{"formula": "Sm2(OH)3F3", "sg": "P-6", "xc": "vdW-DF-cx", "ΔEf [eV per atom]": -2.81}
{"formula": "Sc5GeSi2", "sg": "Cmcm", "xc": "r2SCAN meta-GGA", "ΔEf [eV per atom]": -0.85}